Simulation summary

crystal & space group & case & functional & surface energy per unit area [J/m^2] \\
\hline
Th2SI2 & R-3m & (0001) slab & r²SCAN+rVV10 & 0.13 \\